DFT results

formula; space group; case; theory; remark; ⁶⁷Zn Fermi contact parameter a [MHz]; b(⁶⁷Zn) (hyperfine convention A∥ = a + 2b) [MHz]
zincite (ZnO); -; Tc on Zn's site, charge +3, spin 1, about C3v symmetry, nucleus: Zn with 4 O at 1.90 to 2.24 Å, 3.11 Å from the atom with the most spin, mean of 3 alike; r²SCAN on HSE06 geometries; the isotropic part lacks core polarization; 8.54; 0.38
IGZO; P2/m, monoclinic; Li_Zn-Zn_Ga complex, Ga and Zn ordered in rows, charge +1, spin 3/2, about C1 symmetry, nucleus: Zn with 4 O at 1.94 to 1.98 Å, 6.26 Å from the atom with the most spin; r²SCAN on HSE06 geometries; the isotropic part lacks core polarization; -8.84; 1.76